First-principles data

| crystal | symmetry | system | theory | remark | result |
|---|---|---|---|---|---|
| BAs (boron monoarsenide) | F-43m, no. 216 | CTB on (111), rotation twin, n = 10×10²⁰ cm⁻³ | LDA on r2SCAN geometries | not checked against measurements | planar fault energy 17.6 mJ/m² |
| Pca21-phase Hf0.5Zr0.5O2 with Mo on 12.5% and vacancies on 6.25% of the cation sites, the vacancies compensating the dopant charge | - | unstressed, disorder represented by a single Zr14Hf12Mo4O64 quasirandom cell | r2SCAN+rVV10 | - | effective coordination number of O 2.8; average bond length of O 2.060 Å |
| 4H-carborundum | P63mc, no. 186 | substitutional boron on the carbon site, 4H, C(k) site, q = -1, defect concentration 1×10²⁰ cm⁻³, free-carrier scattering neglected | r2SCAN + T-matrix and Boltzmann transport | this method missed its lab check on dopants that give free carriers; the change in the bonds probably reaches beyond the atoms calculated | average mass-only phonon-defect scattering rate at 2 THz 0.00013 ns⁻¹; average mass-only phonon-defect scattering rate at 3 THz 0.00065 ns⁻¹; average mass-only phonon-defect scattering rate at 4 THz 0.0021 ns⁻¹; average mass-only phonon-defect scattering rate at 6 THz 0.012 ns⁻¹; average mass-only phonon-defect scattering rate at 8 THz 0.047 ns⁻¹; average mass-only phonon-defect scattering rate at 12 THz 0.080 ns⁻¹ |
| TiH(NH2) adsorbed on N/Ti-terminated TiN(100) | - | - | rev-vdW-DF2 | this method missed its lab check | ΔE_form with Ti(s) and NH3(g) as reference states -0.72 eV |
| Si(111), with one H on each top Si atom | - | etch step (*Si)3SiF + HCl(g) → (*Si)2SiClF + *SiH (HCl breaking the Si-Si back bond), 1.15 nm² cell | ωB97M-V//r2SCAN+rVV10 | not checked against measurements | initial-state adsorption energy E_ads (negative values indicate binding) -0.21 eV; reaction energy from the separated reactants to the product -0.28 eV |
| amorphous indium gallium zinc oxide with an atomic ratio of In:Ga:Zn = 4:1:1 | - | O atom (bonded to 2 In and 1 Ga; 2.61 Å from the defect) at an O vacancy holding two H (charge 0; as two H on metals; the missing O was bonded to 3 In and 1 Ga; nearest metals In at 2.2 Å, In at 2.2 Å, In at 2.2 Å, Ga at 2.3 Å and In at 3.1 Å) | r²SCAN | such values missed their lab check; a learned potential made the glass | ¹⁷O quadrupolar coupling constant C_Q 4.83 MHz; electric field gradient asymmetry parameter 0.43 |
| the gas-phase dissociative electron attachment e⁻ + HfCl3(NC4H8) → HfCl2(NC4H8)⁻ + Cl | - | ligand: pyrrolidino | ωB97M-V//ωB97X-D3(BJ) | not checked against measurements | thermochemical threshold at 0 K 4.49 eV |
| gas-phase reaction Mo(PF3)4 → Mo(PF3)3 + PF3 | - | - | a collision-limit estimate on ωB97M(2)//PBE0-D3(BJ) | not checked against measurements | log10 of an upper bound on the high-pressure rate constant in s⁻¹ at 200 °C 2.4; log10 of an upper bound on the high-pressure rate constant in s⁻¹ at 300 °C 5.2; log10 of an upper bound on the high-pressure rate constant in s⁻¹ at 400 °C 7.2 |
| amorphous indium gallium zinc oxide with an atomic ratio of In:Ga:Zn = 3:2:1 | - | interstitial H (charge 0; as H on metal; nearest metals Zn at 1.7 Å, Ga at 2.5 Å, In at 2.8 Å, Ga at 2.9 Å and In at 2.9 Å) | LAK on r2SCAN geometries | not checked against measurements; a learned potential made the glass; this form is never the stable one in HSE06 | rms width of the whole ESR spectrum from In, Ga and H hyperfine coupling 17.8 mT; overall ESR hyperfine broadening from In, Ga and H nuclei (standard deviation σ, single dominant nucleus excluded) 10.3 mT; spin participation ratio (as a fraction of a cell of about 170 atoms) 0.031 |
| beta-trisilicon tetranitride | - | substitutional zinc on the silicon site, total magnetic moment 2 μB for q = 0 and 1 μB for q = -1 | HISS | - | mass-weighted displacement ΔQ between charge states 0 and -1 1.24 amu^½ Å; maximum ionic displacement between the 0 and -1 charge states 0.10 Å |
| m-zirconium(IV) oxide | - | defect pair of a fluorine interstitial defect and substitutional chlorine on the oxygen site, charge 0, on the O site with 3 Zr at 2.05 to 2.16 Å, atom: Cl with 4 Zr at 2.48 to 2.90 Å, 1 F at 2.54 Å and 9 O at 2.55 to 3.02 Å, part of the defect | HSE06 ΔSCF on r2SCAN geometries | such values missed their lab check, which had only other elements | Cl 2p core-level binding energy shift relative to substitutional Cl on the O site in charge state +1 -0.52 eV |
| gaseous Sr(O2CH) | - | name: (formato)strontium | ωB97X-D3(BJ) | - | zero-point energy 0.623 eV; min. harmonic vib. freq. 188 1/cm; largest harmonic wavenumber 3024 1/cm |
| Ga-Zn-O in the amorphous phase (Ga:Zn at. ratio 5:1) | - | O atom (bonded to 2 Ga and 1 Zn; 3.62 Å from the defect) at interstitial H (charge -1; as a hydroxyl; nearest metals Zn at 2.4 Å, Ga at 2.4 Å, Ga at 2.9 Å, Ga at 3.1 Å and Ga at 3.6 Å) | HSE06 on r2SCAN geometries | such values missed their lab check; a learned potential made the glass; metals trap two of the electrons, and in HSE06 such forms are almost never as stable as charge +1; includes a lasting rearrangement of the glass | ¹⁷O quadrupolar coupling constant C_Q -5.66 MHz |
| Al-doped orthorhombic Pbcn HfO2 with 6.25% of cation sites doped and charge-compensating O vacancies on 1.56% of O sites | - | -2% biaxial strain relative to the polar phase's (001) plane, lowest-energy orientation for this phase, one Hf30Al2O63 SQS cell | PBEsol | not checked against measurements | total energy relative to the ferroelectric orthorhombic (Pca2_1) film 18.6 meV per formula unit |
| interstitial Sn in amorphous AlN | - | charge q = +1, average of all cells | r2SCAN+rVV10 on r2SCAN geometries | not checked against measurements; a learned potential made the glass; charge or spin leaves the guest in some cells | ΔE‡ for 10 Å migration from the lowest-energy site 4.60 eV |
| removal of one fluorine atom from an isolated C2F2 molecule to leave C2F | - | parent molecule: difluoroacetylene | B2GP-PLYP-D3(BJ)//ωB97X-D3(BJ) | not checked against measurements | bond dissociation energy at 0 K 5.39 eV |